When monoclinic BiCdO₂I in P2₁/m is calculated with r2SCAN+rVV10, the electron effective mass is 0.55 m_e.

We ran r2SCAN+U+rVV10 on monoclinic CoZrBr₆ in C2/c and found that its electron effective mass is 8.30 m_e.

We ran r2SCAN+rVV10 on tetragonal CrTiV₂O₁₀ in P4̄m2 and found that its electron effective mass is 2.00 m_e.

When K2HoErTe4 in P2/m is calculated with r2SCAN+rVV10, the electron effective mass is 0.48 m_e.

When triclinic Bi₁₂O₁₆F₅ in P1̄ is calculated with r2SCAN, the electron effective mass is 15.00 m_e.

We ran r2SCAN on CeRu4P12 in Im-3 and found that its electron effective mass is 3.70 m_e.

When C6H16N6NiS2 in P-1 is calculated with r2SCAN+rVV10, the electron effective mass is 2.10 m_e.

When monoclinic NaClO₂ in C2/c is calculated with r2SCAN, the electron effective mass is 1.10 m_e.

We ran r2SCAN on rhombohedral Rb₄Ac₃InO₈ in R3̄m and found that its electron effective mass is 0.35 m_e.

We ran r2SCAN on La3NiGaS7 in P63 and found that its electron effective mass is 5.40 m_e.

We ran r2SCAN+rVV10 on Cs2GdScS4 in P-3m1 and found that its electron effective mass is 0.67 m_e.

When triclinic C₁₆H₁₄Cl₂N₂ in P1̄ is calculated with r2SCAN+rVV10, the electron effective mass is 3.40 m_e.